r²SCAN+rVV10 run on SnGe3SeTe3 in Pm finished: hole effective mass (harmonic mean over directions) = 0.230 m0